r2SCAN molecular dynamics predicts that the recoil ejection of AlO from the surface of O/Al(111) at a coverage of 3.6 atoms/nm² (outward-normal kick to the whole AlO group incl. shared ligands, 6 Al-Al, 1 Al-O and 2 O-Al bonds to the surface, Al 0.61 Å below the highest atom, 0.83 nm² cell, 0 K, single trajectory at 12.33 eV recoil) has a sum of the sphere-projected local magnetic moments on the AlO at 175.65 fs of 0.40 μ_B.